calcium indium sulfide (P4_122) by r2SCAN → number of electrons in occupied 5s states per In atom 0.9, barycentre of the filled part of the In 5s band referenced to the valence band edge Ev -5.80 eV, number of electrons in occupied 5p states per In atom 1.5, number of electrons in occupied 3p states per S atom 4.9, barycentre of the filled part of the S 3p band referenced to the valence band edge Ev -1.55 eV